ordered Ba0.5Sr0.5O10 (P422) by MACE-MPA-0 (machine-learned potential) (remark: doubtful: it includes the strain energy of another functional's geometry) → E_mix (ref. BaO10 and SrO10, both P4/mcc) 2.087 meV atom⁻¹